Computed values

According to DFT (r2SCAN), Ta2NbMo (P4/mmm, #123) has an interband ε2 (0.5 eV) of 31, an interband ε2 (0.75 eV) of 22, an interband ε2 (1 eV) of 22, an interband ε2 (1.25 eV) of 16, an interband ε2 (1.5 eV) of 17 and an interband ε2 (2 eV) of 17.
According to r2SCAN shifted to the HSE06 gap, Rb2Bi(ClO4)5 (P-1, #2) has a refractive index at 589 nm (at 29° from b) of 1.63, a refractive index at 589 nm (at 60° from c) of 1.65 and a refractive index at 589 nm (at 30° from c) of 1.66.
According to hybrid DFT (HSE06), red bronze KMo3O9 (C2/m, #12) has a calculated least direct gap of 1.12 eV.
According to DFT (r2SCAN), Sc6Cu5Ag (Cmmm, #65) has a unscreened plasma energy of free electrons of 4.91 eV, a least unscreened plasma energy over polarisations of 4.85 eV, a lowest plasmon of 12.62 eV, a plasmonic quality −ε1/ε2 at 633 nm of 0.41, a sunlight absorbed by an opaque piece of 40 % and a daylight through a 10 nm film of 54 %.